First-principles data

Formula & Space group & Case & Theory & Remark & Change in unrelaxed cleavage energy per Zr atom with respect to the pristine crystal [eV] & Critical stress σ_c for rigid cleavage, estimated at the r²SCAN peak-stress opening [GPa] & Relative change in maximum cleavage stress with respect to the pristine crystal, estimated at the separation where the r²SCAN traction peaks [%] \\
\hline
Cu & #225 & decohesion at a (111) layer of zirconium atoms substituting for copper, 4.52 Zr per nm² or 1 per 4 primitive cells of the plane, neutral cell, cut between atomic planes 2.06 Å apart & PBEsol on rescaled r²SCAN geometries & not checked against measurements & -0.38 & 21.3 & -10.1 \\
Al & #225 & decohesion at a (111) layer of zirconium atoms substituting for aluminum, 3.63 Zr per nm² or 1 per 4 primitive cells of the plane, neutral cell, cut between atomic planes 2.30 Å apart & RPBE on rescaled r²SCAN geometries & not checked against measurements & 0.37 & 12.2 & 12.4 \\